Q: What does RPBE on r2SCAN geometries give for Ta migration by the vacancy mechanism in NiAl (Pm-3m) (on Ni's site, paired with a vacancy of Ni) (remark: not checked against measurements; an upper bound; activation energies built on it missed their lab check)?
A: The barrier to long-range 3D migration is 2.40 eV and the E_saddle,max (solute hops) − E_min (solute–vacancy pair) is 1.51 eV.

Q: What does PBE0-D3(BJ)//ωB97X-D3(BJ) give for electron-impact cracking of ReO2 gas to ReO⁺ + O + 2e⁻ (remark: not checked against measurements; a ground state's spin is unsure)?
A: The thermochemical threshold E_th(0 K) is 15.11 eV.

Task: estimate the r²SCAN result for an unsupported (0001) film with a thickness of 0.44 nm, made of NbSi2 (No. 180) (2 ML, T = 300 K, I ∥ [10-10]) (remark: not checked against measurements).
Answer: ballistic Landauer conductance per width 4.42 G₀/nm, ballistic conductance normalised to cross-sectional area 0.779 ×10¹⁵ S/m², ballistic G/A as a fraction of the bulk value 2.26 and ratio of electrical conductivity to that of the bulk for a common constant relaxation time 2.97

Task: estimate the HSE06 on r2SCAN geometries result for a Zn atom (with a share of the trapped electrons; neighbours O at 1.94 and 2.00 Å; nearest metal Zn at 2.43 Å; 2.22 Å from the defect) at an O vacancy holding one H (charge -1; as H on metal; the missing O was bonded to 4 Zn; nearest metals Zn at 1.7 Å, Zn at 2.1 Å, Zn at 2.2 Å, Zn at 2.7 Å and Ga at 3.1 Å) in amorphous gallium zinc oxide with an atomic Ga:Zn ratio of 1:5 (remark: such values missed their lab check; a learned potential made the glass; it may ionize in a larger cell; metals trap two of the electrons, and in HSE06 such forms are almost never as stable as charge +1).
Answer: zinc-67 quadrupolar coupling C_Q 41.1 MHz and electric field gradient asymmetry parameter 0.37

Q: What does rev-vdW-DF2//r2SCAN+rVV10 give for MoF6 on β-Si3N4(0001) (6.0 F/nm², 6.0 NH/nm²) (undissociated, 0.67 molecules/nm²) (remark: not checked against measurements; the gap nearly closes, so it's sensitive to the cell and method)?
A: The adsorption energy, defined as E(adsorbate/surface) − E(surface) − E(free adsorbate) is -0.29 eV.

Q: What does transition-state theory on rev-vdW-DF2//r2SCAN+rVV10 give for Mo(CO)6 adsorbed on a full inhibitor layer of aniline (bound by aniline + OH* → C6H6N* + H2O; 4.5 per nm²), less one molecule per cell, on amorphous Al2O3 with 7.2×10¹⁴ OH/cm² (1.11 nm² surface unit cell, gas-phase pressure of 10 Pa) (remark: not checked against measurements; one patch of a glass that a learned potential made; the slab has a lower form; with estimated vibrations)?
A: The log10(equilibrium coverage) of the molecularly adsorbed species at 250 °C, as a fraction of sites and with reactions neglected is -9.4.

Task: estimate the r2SCAN+rVV10 result for the reaction O-H* + O-Sn(NMe2)3* → (O)2Sn(NMe2)2* + HNMe2 (later ligand exchange; following O-H* + Sn(NMe2)4 → O-Sn(NMe2)3* + HNMe2; the grafted Sn is bonded to one O and one OH of the surface) on hydroxylated β-Ga2O3(010), with 5.8 terminal OH and 5.8 bridging OH per nm² (1.37 nm² cell).
Answer: transition-state interatomic distance of the H–N bond made in the reaction 1.45 Å, transition-state interatomic distance of the Sn–O bond made in the reaction 2.29 Å, R(O-H) in the transition-state geometry, bond broken 1.12 Å, R(Sn-N) in the transition-state geometry, bond broken 2.17 Å and lower bound on the imaginary vibrational wavenumber of the transition state 400 cm⁻¹

Q: What does r2SCAN-D4//ωB97X-D3(BJ) give for the gas-phase dissociative ionization e⁻ + SiF4(py) → SiF3(py)⁺ + F + 2 e⁻ (py: pyridine) (remark: not checked against measurements)?
A: The thermochemical threshold E_th(0 K) is 11.47 eV.

Q: What does rev-vdW-DF2 give for BBB on tetragonal MoSi2(112) with Si termination (remark: this method missed its lab check)?
A: The ΔE_f [BH3(g)/H2(g) reference] is -1.93 eV.

Q: What does transition-state theory on ωB97M-V//PBE0-D3(BJ) give for the gas-phase reaction Ir(MeCp)(CO)2 + H2 → IrH(CO)2 + MeCpH (remark: not checked against measurements; the saddle lies below the separated products; oxidative addition wasn't searched)?
A: The common logarithm of the pseudo-unimolecular rate constant in s⁻¹ at 200 °C with the co-reactant at 100 Pa is -14.5, the common logarithm of the pseudo-unimolecular rate constant in s⁻¹ at 300 °C with the co-reactant at 100 Pa is -11.3 and the common logarithm of the pseudo-unimolecular rate constant in s⁻¹ at 400 °C with the co-reactant at 100 Pa is -9.1.

Q: What does optB88-vdW//rev-vdW-DF2 give for the step in which adsorbed CH3C(N)CHO and adsorbed O react to give adsorbed CH3C(N)CO and adsorbed OH on Cu(111) (remark: not checked against measurements)?
A: The energy of reaction with all species adsorbed separately is 0.16 eV.

Q: What does HSE give for a stack of amorphous HfO2 on amorphous Al2O3 (interface 1) (remark: one small model of the interface; this method missed its lab check)?
A: The hole barrier from the VBM of amorphous HfO2 to the VBM of amorphous Al2O3 (valence band offset) is 0.15 eV and the CBO, CBM of a-Al2O3 minus CBM of a-HfO2 is -0.27 eV.

Task: estimate the HSE result for interstitial F next to interstitial H in monoclinic ZrO2 (P21/c) (charge +1, spin 1/2, about C1 symmetry, nucleus: Zr with 7 O at 2.07 to 2.24 Å, 2.19 Å from the atom with the most spin) (remark: the isotropic part is numerically unsure by about 3 MHz; the isotropic part lacks core polarization).
Answer: isotropic component of the ⁹¹Zr hyperfine tensor 10.4 MHz

Task: estimate the r2SCAN-D4//ωB97X-D3(BJ) result for gaseous SiFCl2I (name: dichlorofluoroiodosilane).
Answer: adiabatic IP 9.81 eV

Q: What does rev-vdW-DF2 give for a parallel bilayer of Bi2Se3 on InSe midway between AbbA BcAbC and AbbA CaBcA stacking (site letters run upward, cations lowercase and anions uppercase, layers constrained to equal in-plane lattice constants) (remark: not checked against measurements)?
A: The change in electrostatic potential from the bottom vacuum to the top vacuum is -13.8 mV.

Task: estimate the r2SCAN+rVV10 result for wurtzite GaN doped with Zr (18.8% of cation sites), charge-compensated by cation vacancies (6.25% of cation sites) (zero external stress, random alloy modelled by one Ga36Zr9N48 SQS) (remark: this method missed its lab check).
Answer: ε_∞,⊥ 5.86 and ε_∞,∥ 6.03

Task: estimate the LAK on r2SCAN geometries result for an O atom (bonded to 1 Ga and 2 Zn; 3.06 Å from the defect) at an O vacancy (charge 0; the missing O was bonded to 3 In; nearest metals In at 1.9 Å, In at 2.0 Å, In at 2.1 Å, Zn at 2.9 Å and Ga at 3.4 Å) in amorphous InGaZnO4 (cooled at 3 K/ps) (remark: such values missed their lab check; a learned potential made the glass).
Answer: ¹⁷O QCC (C_Q) 4.81 MHz

Q: What does r2SCAN-D4//ωB97X-D3(BJ) give for the reactant complex for gas-phase oxidative addition of SiH2Cl2 to CuI to give CuH(SiHCl2)I (spin singlet) (remark: not checked against measurements)?
A: The enthalpy minus the summed enthalpies of the isolated reactants, all at 298 K is -95.6 kJ/mol.

Q: What does r²SCAN give for migration of the Ga_Si–V_Si pair in 4H-SiC (path: the lowest for long-range travel within one plane, charge -1) (remark: the pair may not be bound; not checked against measurements)?
A: The migration energy barrier is 4.81 eV.

Q: What does ωB97M-V/SMD//B3LYP-D4 give for the aqueous cleavage of the Ge-H bond of Ge(SiH3)2(OH)-H (a cluster model of SiGe) by OH⁻ (3 further explicit waters, etchant at 1 mol/L, associative path) (remark: this method missed its lab check; no saddle was found, so a constrained structure stands in for it)?
A: The G_rel(TS2) at 25 °C (Ge–H bond rupture, isolated reactants = 0) is 97.1 kJ/mol.

Q: What does RPBE//PBE0-D3(BJ) give for the gas-phase reaction SiF2(CH3)2 → SiF2CH2 + CH4 (remark: the same calculation in ωB97M-V missed its lab check on main-group barriers)?
A: The activation enthalpy of an individual reaction step at 298 K is 355.4 kJ/mol.

Task: estimate the r²SCAN result for an O atom (bonded to 1 In and 3 Zn at 1.89 to 2.21 Å) in amorphous indium zinc oxide with an atomic In:Zn ratio of 1:3 (sample 2, generated by quenching, no defect introduced) (remark: such values missed their lab check; a learned potential made the glass).
Answer: ¹⁷O QCC (C_Q) 3.39 MHz and electric field gradient asymmetry parameter 0.75

Task: estimate the ωB97M-V//ωB97X-D3(BJ) result for the gas-phase ion-pair formation e⁻ + AlMe(SMe) → AlMe⁺ + SMe⁻ + e⁻ (remark: not checked against measurements).
Answer: thermochemical threshold E_th(0 K) 8.11 eV

Q: What does rev-vdW-DF2//r2SCAN+rVV10 give for SiMe3F adsorbed on Si0.5Ge0.5(100)-(2×1), with one H on each dimer atom (undissociated, 0.82 molecules/nm²) (remark: not checked against measurements; one random arrangement of the alloy)?
A: The adsorption energy, defined as E(adsorbate/surface) − E(surface) − E(free adsorbate) is -0.33 eV.

Q: What does LAK give for interstitial H in a TiN(001)/a-ZrO2/TiN(001) stack with an excess of 5.2 O per nm² (8.1 Å from the outer electrode plane, interface 1, amorphous ZrO2 region, 8.6×10¹³ per cm²) (remark: one site in one model; includes a wider rearrangement of the stack; only one void was searched; not checked against measurements)?
A: The formation energy at the metal gate Fermi level, chemical potential from H2 molecules is 0.16 eV.

Q: What does ωB97X-D3(BJ) give for gaseous Mo(NMe2)3⁺ (triplet, cation of: tris(dimethylamido)molybdenum) (remark: a ground state's spin is unsure)?
A: The zero-point vibrational energy is 6.743 eV.

Q: What does B2GP-PLYP-D3(BJ)//ωB97X-D3(BJ) give for the gas-phase dissociative ionization e⁻ + GeMe3(tBu) → GeMe3 + tBu⁺ + 2 e⁻ (remark: not checked against measurements)?
A: The thermochemical threshold E_th(0 K) is 9.82 eV.

Task: estimate the r²SCAN result for C at the As position in cubic BAs (defect charge of -1).
Answer: C displacement from the ideal lattice site 0.00 Å

Q: What does r2SCAN+rVV10 give for an MFM capacitor at V = 0 (film: Pca21 Hf0.5Zr0.5O2 (001), both electrodes: TiN (111) with Ti termination) (8 cation planes thick, ordered alloy, rock-salt TiN strained to fit the film, abrupt single-domain model, polarization counted from cubic fluorite, with 1/2 O removed for each outermost cation at its top interface, polarized away from the top interface) (remark: not checked against measurements; the film became distorted at an interface; the reference film became distorted at an interface; includes any change in the interface's reconstruction)?
A: The uncorrected ΔE_red (stoichiometric → reduced interface, vs. O2 at 0 K) is 5.74 eV per O removed.

Q: What does r2SCAN+rVV10 give for zinc blende Al0.75Sc0.25N with Mg on 18.8% of the cation sites and compensating vacancies on 6.25% of the N sites (stress-free, one quasi-random Al27Sc12Mg9N45 cell)?
A: The unit-cell volume per cation site is 24.03 Å³.

Task: estimate the HSE result for interstitial-type O defect near the boundary of non-crystalline Al2O3 on non-crystalline InGaZn4O7 (5.4 Å inside a-Al2O3 from interface 2, coordinated by 1 O (q = +2) or 4 Al (q = -2)) (remark: one site in one model; the defect moves or rebonds away from this site; this method missed its lab check).
Answer: effective U for charge state +1 -0.06 eV

Q: What does RPBE + transition-state theory with r2SCAN vibrations give for AlHf (No. 63) (0.2 at% Al above stoichiometry) (remark: the same calculation in r2SCAN missed its lab check on diffusion in compounds; a lower path may exist)?
A: The E_a(D_f.u., ∥ b, 300 °C) for net transport of whole formula units, non-tracer is 3.83 eV, the log10 D_b of whole formula units (D_b in cm²/s, net transport along b, not tracer) at 100 °C is -54.2, the log10 D_b of whole formula units (D_b in cm²/s, net transport along b, not tracer) at 300 °C is -36.3 and the log10 D_b of whole formula units (D_b in cm²/s, net transport along b, not tracer) at 400 °C is -31.2.